First-principles data

At the PBEsol level, interstitial N at the coincidence interface of tetragonal MoSi2(110) with β-Si3N4(0001) (1 solute per 0.53 nm², 3:1 surface unit cell match, twist angle 29.9°, Si3N4 strain 3.1% and 2.8%) (remark: the same calculation in r2SCAN missed its lab check; an idealized interface, with no sites tried inside the Si3N4; the fracture surfaces are metastable) shows a Rice-Wang change in the work of separation per solute atom (negative if embrittling) (solute on the MoSi2 fracture surface) of -0.05 eV.